Relaxed structures from a DFT study of As on Ga's site at the Ga core of the 30° Shockley partial in GaP (F-43m)

They can include metastable forms and reference structures, such as a clean host or a free molecule. Learned potentials proposed many of the starting structures, and made any amorphous part.

The defect in the dipole's cell (AsGa287P288, charge +2), relaxed in r2SCAN:
576
Lattice="20.6184 -18.908 0.9328 19.5518 18.908 -0.8187 0 0 15.4207" pbc="T T T"
P 12.014 9.042 -0.345
Ga 27.619 9.829 -0.276
P 16.531 5.896 -0.176
Ga 25.429 6.68 -0.201
P 18.737 9.034 -0.158
P 25.408 9.033 -0.201
Ga 14.259 9.818 -0.226
Ga 20.964 9.816 -0.152
P 14.286 12.189 -0.202
P 21.066 2.743 -0.068
Ga 16.595 3.539 -0.112
Ga 23.275 3.536 -0.097
P 23.218 5.891 -0.146
Ga 18.761 6.675 -0.145
P 20.968 12.175 -0.118
Ga 16.531 12.964 -0.128
Ga 23.188 12.959 -0.145
P 23.211 15.318 -0.072
Ga 21.18 0.386 0.045
P 16.594 15.329 -0.046
Ga 18.838 16.132 -0.019
P 12.471 -0.444 0.141
Ga 14.626 0.396 0.052
Ga 25.831 -2.749 0.225
Ga 12.494 -2.809 0.277
P 28.166 -6.673 0.387
P 30.407 -3.458 0.381
Ga 10.316 -6.058 0.451
Ga 30.405 -5.862 0.481
P 10.346 -3.745 0.457
P 8.07 -6.741 0.571
Ga 5.863 -2.792 0.688
Ga 32.658 -2.761 0.821
P 5.905 -0.414 0.824
Ga 3.758 0.424 0.929
P 39.636 -0.406 1.061
Ga 37.441 0.407 1.119
P 4.059 2.772 1.156
Ga 6.33 3.54 1.22
P 32.866 -0.344 1.256
P 6.385 5.903 1.32
Ga 33.208 3.603 1.436
P 33.191 5.945 1.475
Ga 8.639 6.656 1.501
P 9.213 -0.604 1.616
P 10.984 2.695 1.625
P 30.943 2.887 1.611
Ga 28.751 6.731 1.608
P 28.745 9.072 1.631
Ga 10.894 9.846 1.558
Ga 13.212 3.528 1.732
P 13.16 5.89 1.658
P 26.553 5.911 1.721
Ga 15.398 6.675 1.737
P 15.384 9.039 1.715
Ga 24.295 9.815 1.735
P 17.721 2.747 1.839
P 24.396 2.75 1.836
Ga 19.941 3.532 1.847
Ga 26.588 3.559 1.766
P 19.88 5.889 1.791
Ga 22.1 6.675 1.781
P 22.076 9.031 1.772
Ga 17.62 9.818 1.767
P 17.637 12.181 1.801
P 24.293 12.17 1.765
Ga 19.868 12.968 1.82
P 28.931 -0.358 1.876
Ga 24.534 0.396 1.934
P 19.918 15.33 1.901
Ga 22.146 16.13 1.883
P 15.65 -0.4 2.033
P 22.329 -0.404 1.973
Ga 11.304 0.372 1.994
Ga 17.86 0.392 1.99
P 18.015 -16.136 2.119
Ga 20.245 -15.337 2.088
P 20.236 -3.544 2.108
Ga 15.778 -2.758 2.133
Ga 22.458 -2.761 2.11
P 20.3 -12.978 2.164
Ga 15.869 -12.184 2.22
Ga 22.535 -12.192 2.175
P 15.865 -9.83 2.244
P 22.556 -9.828 2.203
Ga 18.09 -9.044 2.202
Ga 24.793 -9.048 2.247
P 18.068 -6.686 2.187
P 24.789 -6.678 2.221
Ga 20.292 -5.903 2.172
P 13.573 -3.562 2.222
P 26.992 -3.51 2.202
Ga 13.613 -5.92 2.263
Ga 27.028 -5.893 2.291
Ga 9.19 -2.891 2.308
Ga 29.241 -2.743 2.266
As 30.977 0.653 2.272
P 29.279 -9.868 2.392
Ga 11.419 -9.071 2.37
P 11.405 -6.725 2.398
P 31.534 -6.674 2.442
Ga 6.956 -5.961 2.511
Ga 33.786 -5.924 2.646
P 6.974 -3.61 2.562
Ga 7.213 0.389 2.631
P 33.838 -3.546 2.727
Ga 36.112 -2.785 2.821
P 2.729 -0.409 2.861
Ga 0.535 0.406 2.917
P 36.33 -0.42 3.026
P 7.498 2.708 3.135
Ga 34.172 0.409 3.153
P 34.264 2.777 3.335
Ga 32.103 6.729 3.426
Ga 9.779 3.441 3.478
P 9.773 5.832 3.459
P 29.864 6.015 3.534
P 12.015 9.039 3.512
Ga 29.84 3.702 3.566
Ga 12.012 6.657 3.561
Ga 14.256 9.822 3.63
Ga 27.629 9.835 3.575
P 14.348 2.741 3.702
P 27.699 2.776 3.698
Ga 16.584 3.529 3.747
P 16.525 5.889 3.68
P 23.223 5.894 3.707
Ga 18.757 6.672 3.711
Ga 25.434 6.691 3.656
P 18.738 9.033 3.697
P 25.414 9.044 3.652
Ga 20.966 9.819 3.704
P 14.278 12.196 3.656
P 20.979 12.181 3.736
Ga 16.523 12.966 3.731
Ga 23.203 12.97 3.709
Ga 27.793 0.417 3.838
P 21.07 2.745 3.784
Ga 23.276 3.539 3.759
P 16.575 15.331 3.82
P 23.256 15.334 3.78
Ga 18.818 16.129 3.84
P 19.005 -0.402 3.909
P 25.621 -0.406 3.896
Ga 14.474 0.39 3.931
Ga 21.208 0.39 3.889
P 21.334 -16.136 4.011
Ga 23.576 -15.34 4.023
Ga 19.115 -2.759 4.026
P 12.23 -0.419 4.039
Ga 16.935 -15.33 4.066
P 16.967 -12.974 4.134
P 23.642 -12.979 4.106
Ga 19.195 -12.187 4.1
P 19.203 -9.828 4.128
Ga 21.433 -9.045 4.127
P 21.415 -6.685 4.108
Ga 16.955 -5.905 4.116
Ga 23.647 -5.908 4.134
P 16.903 -3.548 4.056
P 23.593 -3.546 4.061
Ga 12.44 -2.772 4.137
Ga 25.82 -2.76 4.1
Ga 25.886 -12.202 4.17
P 25.916 -9.833 4.188
Ga 14.762 -9.048 4.184
P 14.739 -6.696 4.174
P 28.172 -6.671 4.245
P 12.547 -9.843 4.265
Ga 28.16 -9.055 4.294
Ga 10.26 -5.9 4.314
Ga 30.415 -5.866 4.339
P 10.221 -3.511 4.327
P 30.449 -3.463 4.257
P 8.061 -6.721 4.425
Ga 5.935 -2.791 4.537
P 6.184 -0.424 4.633
Ga 32.732 -2.77 4.669
Ga 3.939 0.396 4.751
P 39.575 -0.409 4.93
Ga 37.383 0.405 5.004
Ga 31.016 0.632 5.045
P 4.089 2.759 5.001
P 33.051 -0.423 5.058
Ga 6.348 3.529 5.06
P 6.394 5.896 5.163
Ga 33.212 3.637 5.285
P 33.211 5.972 5.336
Ga 8.643 6.656 5.349
P 30.995 2.908 5.427
Ga 10.894 9.848 5.415
P 10.942 2.671 5.505
P 13.149 5.873 5.518
Ga 28.746 6.74 5.491
P 28.743 9.079 5.49
Ga 13.192 3.504 5.597
Ga 26.578 3.563 5.627
P 19.882 5.889 5.645
P 26.548 5.914 5.578
Ga 15.39 6.666 5.592
Ga 22.102 6.673 5.636
P 15.38 9.033 5.568
P 22.075 9.029 5.627
Ga 17.618 9.814 5.621
Ga 24.294 9.811 5.592
P 24.287 12.164 5.626
P 29.028 -0.368 5.733
P 17.726 2.747 5.691
P 24.387 2.75 5.694
Ga 19.945 3.532 5.701
P 17.638 12.178 5.653
Ga 19.87 12.967 5.671
P 19.923 15.33 5.746
Ga 22.151 16.135 5.723
P 15.672 -0.405 5.829
P 22.306 -0.406 5.838
Ga 17.875 0.392 5.811
Ga 24.503 0.394 5.815
Ga 20.234 -15.337 5.948
P 18.002 -16.138 5.982
P 20.294 -12.978 6.021
Ga 22.528 -12.189 6.032
P 18.068 -6.682 6.047
Ga 20.292 -5.902 6.031
P 13.576 -3.567 6.043
P 20.232 -3.544 5.968
Ga 15.78 -2.762 5.972
Ga 22.453 -2.762 5.97
Ga 11.175 0.363 6.044
Ga 15.88 -12.167 6.079
P 15.872 -9.817 6.105
P 22.552 -9.828 6.058
Ga 18.095 -9.038 6.061
Ga 24.789 -9.05 6.105
P 24.786 -6.683 6.077
Ga 13.618 -5.923 6.102
Ga 27.023 -5.898 6.148
P 26.993 -3.524 6.058
Ga 29.234 -2.725 6.109
P 29.28 -9.869 6.245
Ga 11.419 -9.074 6.193
P 11.408 -6.729 6.189
P 31.532 -6.675 6.304
Ga 6.95 -5.972 6.378
Ga 9.157 -2.888 6.377
Ga 33.783 -5.921 6.515
P 6.949 -3.626 6.456
P 33.83 -3.551 6.614
Ga 36.093 -2.772 6.691
P 2.76 -0.402 6.651
Ga 0.559 0.405 6.725
Ga 7.08 0.407 6.686
P 36.26 -0.404 6.918
P 7.46 2.735 7.013
P 9.154 -0.597 7.063
Ga 34.067 0.435 7.059
P 34.24 2.794 7.195
Ga 9.755 3.461 7.348
P 9.764 5.844 7.317
Ga 32.091 6.741 7.284
Ga 29.868 3.615 7.407
P 29.874 5.961 7.384
Ga 12.008 6.661 7.417
P 12.014 9.041 7.367
Ga 27.619 9.829 7.433
P 27.697 2.779 7.54
P 16.531 5.897 7.535
Ga 25.43 6.681 7.516
P 25.408 9.033 7.509
Ga 14.259 9.818 7.485
P 14.285 12.187 7.511
Ga 27.847 0.433 7.647
P 14.372 2.741 7.555
P 21.065 2.742 7.642
Ga 16.595 3.54 7.599
Ga 23.274 3.535 7.62
P 23.218 5.89 7.564
Ga 18.761 6.675 7.566
P 18.737 9.034 7.553
Ga 20.964 9.816 7.559
P 20.967 12.176 7.593
Ga 16.528 12.967 7.583
Ga 23.188 12.96 7.566
P 23.209 15.319 7.639
P 25.654 -0.398 7.729
P 16.591 15.33 7.667
Ga 18.834 16.132 7.692
P 18.968 -0.4 7.771
Ga 14.627 0.396 7.763
Ga 21.18 0.386 7.753
P 21.341 -16.138 7.857
Ga 16.915 -15.333 7.929
Ga 23.583 -15.344 7.867
P 16.886 -3.542 7.914
P 23.595 -3.545 7.914
Ga 19.102 -2.756 7.882
Ga 25.82 -2.754 7.947
P 12.472 -0.443 7.851
P 16.965 -12.975 7.992
P 23.644 -12.983 7.953
Ga 19.191 -12.189 7.958
Ga 25.89 -12.213 8.019
P 19.204 -9.829 7.984
P 25.916 -9.842 8.041
Ga 14.752 -9.041 8.041
Ga 21.433 -9.046 7.984
P 14.725 -6.687 8.033
P 21.417 -6.686 7.964
Ga 16.945 -5.9 7.973
Ga 23.647 -5.907 7.989
Ga 12.494 -2.808 7.988
P 12.528 -9.817 8.122
Ga 28.158 -9.06 8.148
P 28.167 -6.677 8.101
P 30.429 -3.46 8.109
Ga 10.316 -6.058 8.161
Ga 30.406 -5.854 8.195
P 10.347 -3.745 8.167
P 8.07 -6.74 8.28
Ga 5.863 -2.792 8.399
Ga 32.697 -2.709 8.535
P 5.903 -0.415 8.535
Ga 3.755 0.423 8.641
P 39.634 -0.406 8.768
Ga 37.436 0.401 8.829
P 32.866 -0.358 8.93
P 4.058 2.771 8.867
Ga 6.329 3.54 8.931
P 6.384 5.902 9.03
Ga 33.165 3.619 9.152
P 33.204 5.961 9.187
Ga 8.638 6.656 9.211
P 9.213 -0.604 9.327
P 10.984 2.695 9.335
P 30.956 2.887 9.313
Ga 28.752 6.737 9.324
P 28.744 9.078 9.341
Ga 10.892 9.85 9.27
Ga 13.212 3.528 9.443
P 13.16 5.89 9.369
P 26.556 5.907 9.432
Ga 15.398 6.676 9.448
P 15.383 9.04 9.427
Ga 24.297 9.815 9.446
P 24.399 2.748 9.548
Ga 26.599 3.55 9.489
P 19.882 5.889 9.502
Ga 22.102 6.674 9.493
P 22.077 9.031 9.483
Ga 17.619 9.82 9.479
P 17.634 12.183 9.513
P 24.294 12.17 9.475
Ga 19.866 12.969 9.531
P 28.89 -0.395 9.586
Ga 24.523 0.391 9.649
P 17.722 2.747 9.55
Ga 19.942 3.531 9.559
P 19.915 15.331 9.613
Ga 22.143 16.13 9.595
P 15.653 -0.4 9.744
P 22.32 -0.405 9.683
Ga 11.304 0.372 9.705
Ga 17.864 0.393 9.702
P 18.011 -16.14 9.831
Ga 20.238 -15.341 9.799
P 20.233 -3.544 9.818
Ga 15.78 -2.757 9.844
Ga 22.454 -2.762 9.821
P 20.298 -12.982 9.875
Ga 15.869 -12.173 9.932
Ga 22.531 -12.197 9.886
P 22.55 -9.835 9.913
Ga 18.092 -9.04 9.913
P 18.068 -6.683 9.897
P 24.777 -6.693 9.931
Ga 20.291 -5.902 9.883
P 13.574 -3.56 9.932
P 26.97 -3.542 9.911
Ga 30.938 0.629 9.929
P 15.87 -9.821 9.955
Ga 24.786 -9.057 9.957
Ga 13.614 -5.918 9.973
Ga 27.011 -5.907 10.001
Ga 9.19 -2.892 10.019
Ga 29.196 -2.719 9.95
P 29.278 -9.869 10.103
Ga 11.419 -9.068 10.082
P 11.405 -6.722 10.109
P 31.533 -6.673 10.155
Ga 6.958 -5.964 10.223
P 6.975 -3.612 10.273
Ga 7.212 0.389 10.342
Ga 33.784 -5.919 10.359
P 33.839 -3.552 10.442
Ga 36.105 -2.78 10.535
P 2.723 -0.408 10.573
Ga 0.526 0.404 10.629
P 36.333 -0.419 10.738
Ga 34.149 0.371 10.826
P 7.498 2.708 10.846
P 34.25 2.758 11.031
Ga 32.097 6.734 11.13
Ga 9.779 3.441 11.189
Ga 29.876 3.704 11.245
P 9.773 5.832 11.17
P 29.86 6.021 11.247
P 12.014 9.041 11.223
Ga 12.011 6.659 11.272
Ga 14.255 9.825 11.343
Ga 27.632 9.831 11.29
P 14.349 2.74 11.412
P 27.724 2.76 11.4
P 16.526 5.889 11.391
P 23.227 5.893 11.418
Ga 18.757 6.672 11.422
Ga 25.439 6.69 11.364
P 18.739 9.033 11.407
P 25.415 9.043 11.363
Ga 20.966 9.819 11.414
P 14.276 12.197 11.369
P 20.978 12.181 11.446
Ga 16.52 12.968 11.443
Ga 23.203 12.97 11.42
Ga 27.79 0.381 11.521
P 21.072 2.744 11.496
Ga 16.585 3.529 11.458
Ga 23.28 3.535 11.469
P 16.571 15.333 11.533
P 23.255 15.334 11.49
P 19.009 -0.401 11.623
P 25.604 -0.407 11.611
Ga 14.475 0.39 11.641
Ga 21.214 0.389 11.605
Ga 18.814 16.13 11.553
P 21.331 -16.138 11.722
Ga 23.573 -15.341 11.734
Ga 19.116 -2.758 11.738
P 12.232 -0.419 11.749
Ga 16.908 -15.34 11.773
P 16.965 -12.979 11.842
P 23.64 -12.981 11.817
Ga 19.19 -12.19 11.81
P 19.201 -9.83 11.838
Ga 21.429 -9.048 11.837
P 21.411 -6.688 11.819
Ga 16.956 -5.903 11.827
Ga 23.641 -5.912 11.843
P 23.585 -3.552 11.771
P 16.904 -3.547 11.768
Ga 12.441 -2.772 11.848
Ga 25.808 -2.759 11.8
Ga 25.884 -12.204 11.881
P 25.915 -9.835 11.898
Ga 14.762 -9.044 11.894
P 14.741 -6.693 11.885
P 30.438 -3.45 11.946
P 12.548 -9.838 11.976
Ga 28.158 -9.054 12.003
P 28.17 -6.672 11.952
Ga 10.261 -5.901 12.026
Ga 30.408 -5.845 12.042
P 10.222 -3.511 12.037
P 8.063 -6.724 12.138
Ga 5.935 -2.792 12.247
P 6.182 -0.424 12.344
Ga 32.725 -2.744 12.369
Ga 31.004 0.622 12.407
Ga 3.937 0.396 12.461
P 39.567 -0.408 12.648
Ga 37.37 0.402 12.713
P 4.089 2.759 12.712
P 33.045 -0.416 12.765
Ga 6.348 3.529 12.771
P 6.394 5.897 12.874
Ga 33.186 3.63 12.968
P 33.211 5.968 13.037
P 30.996 2.863 13.112
Ga 8.643 6.657 13.059
Ga 10.893 9.853 13.123
P 10.942 2.671 13.215
P 13.149 5.873 13.228
Ga 28.754 6.729 13.201
P 28.746 9.072 13.21
Ga 13.192 3.504 13.307
Ga 26.588 3.559 13.302
P 26.552 5.912 13.287
Ga 15.39 6.666 13.302
Ga 22.103 6.673 13.344
P 15.381 9.032 13.278
P 22.076 9.029 13.337
Ga 17.619 9.814 13.331
Ga 24.295 9.81 13.301
P 24.288 12.164 13.336
P 29.068 -0.346 13.417
P 17.727 2.747 13.402
P 24.395 2.749 13.404
Ga 19.946 3.532 13.411
P 19.883 5.889 13.355
P 17.638 12.177 13.363
Ga 19.87 12.967 13.381
Ga 22.152 16.135 13.434
P 15.673 -0.406 13.541
Ga 17.876 0.392 13.523
Ga 24.515 0.393 13.528
P 19.924 15.33 13.456
P 22.315 -0.405 13.56
P 17.996 -16.14 13.688
Ga 20.228 -15.339 13.658
P 20.292 -12.979 13.731
Ga 22.526 -12.19 13.742
Ga 20.292 -5.902 13.742
P 20.234 -3.543 13.68
Ga 15.781 -2.763 13.683
Ga 22.455 -2.762 13.68
Ga 15.877 -12.169 13.782
P 15.872 -9.818 13.814
P 22.55 -9.829 13.768
Ga 18.094 -9.038 13.771
Ga 24.788 -9.05 13.814
P 18.069 -6.682 13.758
P 24.784 -6.684 13.786
Ga 13.618 -5.924 13.813
P 13.577 -3.567 13.754
P 26.99 -3.525 13.757
Ga 29.216 -2.685 13.779
Ga 11.175 0.363 13.754
Ga 11.42 -9.075 13.904
P 11.408 -6.73 13.902
Ga 27.021 -5.895 13.851
P 29.28 -9.867 13.955
P 31.529 -6.668 14.008
Ga 6.95 -5.973 14.089
Ga 9.157 -2.889 14.087
Ga 33.778 -5.916 14.227
P 6.95 -3.627 14.167
P 33.822 -3.538 14.32
Ga 36.089 -2.771 14.404
P 2.759 -0.401 14.362
Ga 0.558 0.406 14.436
Ga 7.081 0.407 14.395
P 36.248 -0.403 14.652
Ga 34.054 0.456 14.699
P 7.46 2.736 14.722
P 9.155 -0.597 14.772
P 34.237 2.8 14.886
Ga 29.869 3.579 15.033
P 9.765 5.845 15.027
Ga 32.095 6.734 14.98
Ga 9.755 3.461 15.058
P 29.885 5.934 15.108
Ga 12.008 6.661 15.126
P 27.693 2.792 15.243
Ga 27.886 0.458 15.274
P 14.371 2.74 15.265
P 18.968 -0.4 15.484
P 25.695 -0.392 15.454
P 21.341 -16.137 15.566
Ga 16.92 -15.333 15.634
Ga 23.583 -15.343 15.576
P 16.886 -3.543 15.625
P 23.603 -3.54 15.626
Ga 19.102 -2.756 15.593
P 16.963 -12.976 15.699
P 23.645 -12.982 15.663
Ga 19.191 -12.188 15.668
Ga 25.89 -12.212 15.729
P 19.205 -9.829 15.694
Ga 14.751 -9.045 15.749
Ga 21.434 -9.044 15.694
P 14.725 -6.69 15.743
P 21.421 -6.684 15.675
Ga 16.944 -5.902 15.684
Ga 23.652 -5.903 15.698
P 12.528 -9.824 15.833
P 25.917 -9.84 15.751
Ga 28.158 -9.059 15.858
